compound  space group  theory  remark  result
Mg5Rh6Si  Cmmm  r²SCAN  -  L* value 79; CIELAB a* 0.00; CIELAB b* 4; chroma C* 4
Sr₄Pt₃Au  No. 25  r²SCAN  -  real part of the dielectric function at 633 nm 5.7; Im(ε) at 633 nm 13
Sr₂Zn₃InGa₄  No. 115  r²SCAN  -  plasma energy ħω_p 5.32 eV; root-mean-square Fermi velocity 8.63 ×10⁵ m/s; ρλ 15.5 ×10⁻¹⁶ Ω m²; plasma frequency along the direction where it is lowest 4.43 eV; highest plasma frequency ωp in any direction 5.71 eV; ρλ along the most favorable axis 13.7 ×10⁻¹⁶ Ω m²
Mn₃Cr₂V(PO₄)₆  No. 1  r²SCAN+U  -  electron effective mass along [111̄] 0.91 m_e; electron effective mass at 10° from [11̄1̄] 3.3 m_e; electron effective mass at 9° from [11̄1] 4.4 m_e
Ca₅Ni₃  No. 140  r²SCAN  metallic, and in good metals electrons carry most of the heat  Pugh's ductility index (B/G) 2.25; longitudinal sound velocity vL 4.37 km s⁻¹; shear wave velocity 2.31 km s⁻¹; average acoustic velocity 2.58 km s⁻¹; Debye temp. 264 K; minimal lattice thermal conductivity (k_min) 0.59 W/m·K
Sr2SnS4  P21/m  r²SCAN+rVV10  -  ΔE(VB1–VB2) 0.17 eV
Ag₃ClF₄  No. 9  r²SCAN  -  ⟨q_Bader⟩(Ag) 1.04 e; ⟨q_Bader⟩(Cl) -0.44 e; ⟨q_Bader⟩(F) -0.67 e
Y₁₀In₃Bi₃  No. 189  r²SCAN  -  ⟨q_Bader⟩(Y) 1.31 e; ⟨q_Bader⟩(In) -2.35 e; ⟨q_Bader⟩(Bi) -2.00 e
CuTa4S8  P-1  HSE06  -  calculated band-gap energy (incl. SOC) 0.00 eV
LaCuGaGe₂  No. 119  r²SCAN  -  plasma energy ħω_p 5.05 eV; root-mean-square Fermi velocity 6.61 ×10⁵ m/s; ρλ 14.1 ×10⁻¹⁶ Ω m²; plasma frequency along the direction where it is lowest 4.14 eV; highest plasma frequency ωp in any direction 6.50 eV; ρλ along the most favorable axis 9.61 ×10⁻¹⁶ Ω m²
Cs₂SrHg₂I₆  No. 12  r²SCAN+rVV10  -  atomic volume 46.3 Å^3/atom
Ni₉Zn₂Ga  No. 123  r²SCAN  -  Ni 3d orbital occupancy per atom 8.9; EF-referenced center of mass of the occupied Ni 3d partial DOS -1.90 eV; Zn 3d orbital occupancy per atom 10; EF-referenced center of mass of the occupied Zn 3d partial DOS -7.25 eV; Ga 4s orbital occupancy per atom 1.3; EF-referenced center of mass of the occupied Ga 4s partial DOS -7.56 eV
V₂CrGa  No. 40  r²SCAN  -  V–Cr nearest-neighbor distance 2.40 Å; first-neighbor distance r(V–V) 2.40 Å; V–Ga nearest-neighbor distance 2.66 Å
Zr₅RuCu₄  No. 123  r²SCAN  -  magnetization 0.17 T; spin polarization of the density of states at the Fermi level -1 %
Ti3FeIr2Ga2Al  Amm2  r²SCAN  -  C44 82.5 GPa; C55 84.0 GPa; C66 79.5 GPa
FeRh₃Ir₁₂  No. 123  r²SCAN  -  E_f -0.03 eV per atom